Within r2SCAN ΔSCF, an O atom (neighbours Ga at 1.83 Å (which has 4 O), Ga at 1.90 Å (4 O), Ga at 2.01 Å (4 O); 2.27 Å from the defect) at an O vacancy holding one H (charge +1; as H on metal; the missing O was bonded to 3 Ga; nearest metals Ga at 1.8 Å, Ga at 1.8 Å, Ga at 2.2 Å, Ga at 3.5 Å and Ga at 3.9 Å) in amorphous In-Ga-O with In:Ga = 1:5 (remark: not checked against measurements; a learned potential made the glass; without the cell's charged background, about 0.2 eV higher per unit of positive charge) is found to have an O 1s BE shift vs. mean O BE of the defect-free film of 0.41 eV.